Relaxed structures from a DFT study of Al(CH3)2 adsorbed on Al/Ni-terminated NiAl(110) precovered with 8.5 CO per nm²

They can include metastable forms and reference structures, such as a clean host or a free molecule. Learned potentials proposed many of the starting structures, and made any amorphous part.

A slab (Al33C10H6Ni32O8), relaxed in rev-vdW-DF2 with the first 32 atoms held:
89
Lattice="9.9787 0 0 -3.3262 9.408 0 0 0 25" pbc="T T F"
Ni 0 0 6
Al 2.495 0 6
Ni 4.989 0 6
Al 7.484 0 6
Al -0.832 2.352 6
Ni 1.663 2.352 6
Al 4.158 2.352 6
Ni 6.652 2.352 6
Ni -1.663 4.704 6
Al 0.832 4.704 6
Ni 3.326 4.704 6
Al 5.821 4.704 6
Al -2.495 7.056 6
Ni 0 7.056 6
Al 2.495 7.056 6
Ni 4.989 7.056 6
Al 0.832 1.176 8.037
Ni 3.326 1.176 8.037
Al 5.821 1.176 8.037
Ni 8.316 1.176 8.037
Ni 0 3.528 8.037
Al 2.495 3.528 8.037
Ni 4.989 3.528 8.037
Al 7.484 3.528 8.037
Al -0.832 5.88 8.037
Ni 1.663 5.88 8.037
Al 4.158 5.88 8.037
Ni 6.653 5.88 8.037
Ni -1.663 8.232 8.037
Al 0.832 8.232 8.037
Ni 3.326 8.232 8.037
Al 5.821 8.232 8.037
Ni 3.335 4.686 10.045
Ni 0.004 7.053 9.994
Al 2.459 0 10.091
Ni 9.951 0.018 10.084
Al 4.163 2.342 10.073
Al -0.834 2.377 10.068
Ni 1.681 2.381 10.084
Ni 6.652 2.356 10.094
Al 0.842 4.708 10.081
Al 5.83 4.708 10.071
Ni -1.635 4.755 10.08
Al 2.494 7.046 10.061
Ni 4.972 7.029 10.062
Al 7.471 7.084 10.095
Ni 1.619 9.368 10.088
Al 4.132 9.404 10.06
Al 5.784 1.139 12.04
Al 7.519 3.579 12.042
Al 5.724 8.243 12.046
Al 0.781 1.25 12.053
Al 2.545 3.511 12.116
Al 4.142 5.837 12.078
Al -0.852 5.982 12.108
Ni 1.579 5.95 12.088
Al 0.717 8.21 12.097
Ni 3.292 1.154 12.199
Ni 8.258 1.205 12.171
Ni 5.112 3.465 12.154
Ni -0.033 3.604 12.214
Ni 6.634 5.919 12.212
Ni 3.235 8.226 12.204
Ni -1.82 8.332 12.268
C 2.527 5.064 13.461
C 8.174 1.16 13.938
C 5.226 3.367 13.92
C 3.125 8.003 13.914
C 3.349 1.136 13.968
C -0.005 3.61 13.985
C 6.603 5.93 13.981
C -2.135 8.575 13.995
O 2.568 5.116 14.727
O 3.379 1.101 15.123
O 8.112 1.12 15.092
O 5.285 3.325 15.073
O 0.028 3.62 15.14
O 6.584 5.951 15.137
O 3.025 7.767 15.074
O -2.353 8.741 15.118
H -0.085 6.792 15.15
Al 2.21 6.241 16.139
C 0.333 6.764 16.171
H 0.19 7.765 16.609
H -0.283 6.06 16.752
H 4.497 5.817 17.204
C 3.464 5.896 17.576
H 3.232 4.949 18.09
H 3.443 6.69 18.338
